At the r²SCAN on r²SCAN+rVV10 geometries level, a slab model of the monoclinic ZrO2 (-111) surface (P21/c, free-standing, 6 cation layers) (1 Zr replaced by Mg in the middle of the film, with 1 O vacancy, per 44 Å² cell, no adsorbates) (remark: not checked against measurements) shows a solution energy (taking up rock-salt MgO and giving off monoclinic ZrO2) of 1.976 eV per Mg and a magnitude of the change on doping in the vacuum-level step of 0.14 eV. At the LAK on r²SCAN geometries level, an O atom (bonded to 1 In and 2 Ga; 2.74 Å from the defect) at interstitial H (charge -1; as H on metal; nearest metals Zn at 1.7 Å, In at 1.8 Å, Ga at 2.8 Å, Ga at 2.9 Å and Ga at 3.4 Å) in non-crystalline In–Ga–Zn oxide with [In]:[Ga]:[Zn] = 1:4:1 (remark: such values missed their lab check; a learned potential made the glass; usually not the lowest form at this charge) shows a quadrupole coupling C_Q of ¹⁷O of 4.60 MHz. At the HSE06 ΔSCF on r²SCAN+rVV10 geometries level, a Cl atom (in Cl5Si2; bonded to Si; one of 5 alike) of the adsorbed product of the step O-H* + Si2Cl6 → O-Si(SiCl3)Cl2* + HCl (SiCl3 = trichlorosilyl) on a-Al2O3 (7.2 OH/nm²) (adsorbed at a surface density of 0.90 × 10¹⁴ per cm²) (remark: its lab check passed, but had no case like this; one small patch, and a learned potential made the glass; the surface is metastable, as it has a lower form; the product may have lower forms) shows a core-level Cl 2p3/2 binding energy (from the vacuum level of the adsorbate-free surface, calibrated to one measured line) of 205.29 eV. At the DD-r²SCAN level, Zn on Si's site next to interstitial O in diamond cubic Si (Fd-3m) (net spin 0 μB at charge 0 and 1 μB at charge -1, in a metastable form at charge 0) (remark: such values missed their lab check) shows an emission width at 0 K (electron capture at charge 0) of 0.13 eV and an emission width at 0 K (hole capture at charge -1) of 0.12 eV. At the HSE06 level, Ge on the Zn site (Ge_{Zn}) in MgZn7Se8 (#216) (ordered alloy, Wyckoff position 4b, coordinated by 4 Se at an average distance of 2.47 Å) (remark: a further charge may be stable) shows a highest stable charge of 2 e and a lowest stable charge of 0.00 e. According to LC-ωPBE, a Si dangling bond (backed by three Si, a centre of the Pb family) near the interface of HfO2/SiO2 on Si(110) (0.6 Å into the Si from interface 4, the lower (110) face of Si against SiO2, total charge 0, reaction: Si• + H2 → Si-H + H) (remark: one path at one site in one model; the same calculation in HSE06 missed its lab check) has a reaction energy from separated reactants to separated products of 0.97 eV. According to transition-state theory on r²SCAN+rVV10, a single Ta adatom on Ru(0001) under 1.5% of biaxial compression (remark: not checked against measurements) has a rate per path of hopping in the easiest direction (25 °C) of 1500 s⁻¹, a rate per path of hopping in the easiest direction (100 °C) of 100000 s⁻¹, a rate per path of hopping in the easiest direction (250 °C) of 1.3e+07 s⁻¹ and a rate per path of hopping in the easiest direction (400 °C) of 1.9e+08 s⁻¹. At the r²SCAN-D4//rev-vdW-DF2 level, solid Al2Ni(acac)4(OiPr)4 (molecular crystal, space group Ccce, 2 formula units per primitive cell) (remark: the same calculation in rev-vdW-DF2 missed its lab check on differences between like compounds) shows a static sublimation energy (no vibrations) of 164.7 kJ/mol, a sublimation enthalpy at 298 K of 162.4 kJ/mol and a D4 dispersion part of the static sublimation energy of 126.8 kJ/mol. According to r²SCAN, Tl-substituted ZnO (P63mc, Zn-site dopant fraction 6.25%, dopant concentration 2.6×10²¹ cm⁻³) (neutral dopants in a periodic supercell, undoped r2SCAN lattice parameters, without SOC) (remark: the same calculation in HSE06 missed its lab check) has a computed change in the band gap on doping (between the host-like band edges) of -0.691 eV. At the r²SCAN+rVV10 level, Zr-for-Pt substitution in a freestanding 1T-phase PtSe2 monolayer (remark: not checked against measurements) shows a formation energy when neutral (from hcp Zr and fcc Pt) of -2.85 eV. According to r²SCAN-D4/SMD//B3LYP-D4, Ti–N bond cleavage in Ti(OH)3-NHTi(OH)3 (a cluster model of an oxidized titanium nitride surface) by H2PO4⁻ in aqueous solution (3 additional explicit H₂O, etchant at 1 mol L⁻¹, path starting with binding of the new group at the metal center) (remark: this method missed its lab check; includes the metal's uptake of water; the metal may hold too few waters; forms with a further bridge, which can be much lower, were left out) has a Gibbs energy of the product complex relative to the separated reactants (25 °C) of -119.3 kJ/mol. According to HSE06, a pair made of Sr on the Hf site and the O vacancy (Sr_{Hf}–V_{O}) in HZO (#7) (ordered alloy, lowest-energy configuration for each charge state) (remark: the supercell may bias an open shell's anisotropy; not checked against measurements) has a lowest principal value of the elastic dipole (positive if it expands the crystal) (charge -1, Fermi level at the valence band top) of 9.5 eV, a middle principal value of the elastic dipole (positive if it expands the crystal) (charge -1, Fermi level at the valence band top) of 13.5 eV and a highest principal value of the elastic dipole (positive if it expands the crystal) (charge -1, Fermi level at the valence band top) of 16.3 eV.